Simulation summary

r²SCAN predicts that As8O8Te3S [P4/mmm] has a DOS within ~0.4 eV of E_F of 0.101 states/eV per atom.
r²SCAN gives HfFePd6 [P4/mmm] (remark: not the ground state; doubtful: the average over energy may be far from the value at the Fermi level itself, and can even change the other way) a DOS within ~0.4 eV of E_F of 0.477 states/eV per atom.
r2SCAN+D3(BJ) predicts that rhombohedral Ga7N3As4 [R3m] (at 4 GPa) has a DOS within ~0.4 eV of E_F of 0.054 states/eV per atom.
LDA (VWN) gives monoclinic Y5LaSb6 [C2/m] (+4.5% shear strain between [100] and [010]) a DOS within ~0.4 eV of E_F of 0.176 states/eV per atom.
GGA-PBEsol gives tetragonal SnIr4Sc2Ge [P4/nmm] (remark: doubtful) a DOS within ~0.4 eV of E_F of 0.197 states/eV per atom.
rev-vdW-DF2 predicts that orthorhombic FeSi4O4 [Cmmm] has a DOS within ~0.4 eV of E_F of 0.281 states/eV per atom, a spin polarisation near the Fermi level of -34.31 % and a highest spin moment of any atom of 1.806 μ_B.
GGA-PBEsol predicts that Y4CuO7 [C2/m] has a DOS within ~0.4 eV of E_F of 0.065 states/eV per atom, a Hill-averaged shear modulus G_H of 56.60 GPa, a modulus of elasticity (Hill average) of 149.9 GPa, a Poisson's ratio (Voigt–Reuss–Hill average) of 0.324, a polycrystalline longitudinal elastic wave velocity v_l of 6.118 km/s and an aggregate shear-wave velocity V_S of 3.119 km/s.
r2SCAN+D3(BJ) predicts that monoclinic Hf2S3Te [C2/m] (-2% uniaxial strain along [010]) has a DOS within ~0.4 eV of E_F of 0.133 states/eV per atom, an E(ε) − E(0) of 3.953 meV per atom and a uniaxial stress (+ tensile, − compressive) of -2.338 GPa.
r2SCAN+rVV10 predicts that tetragonal Pd6RhCr [P4/mmm] (-1% biaxial strain in the (110) plane) (remark: doubtful) has a DOS within ~0.4 eV of E_F of 1.334 states/eV per atom and a highest spin moment of any atom of 3.411 μ_B.
r2SCAN+rVV10+SOC predicts that IrPdNi4Ge4Si2 [I4mm] (+2.4% biaxial strain in the (100) plane) has a DOS within ~0.4 eV of E_F of 0.466 states/eV per atom.
HSE predicts that trigonal GaIn5N5As [P3m1] has a DOS within ~0.4 eV of E_F of 0.077 states/eV per atom.
DFT-LDA predicts that trigonal In8N3As4Bi [P3m1] has a DOS within ~0.4 eV of E_F of 0.185 states/eV per atom.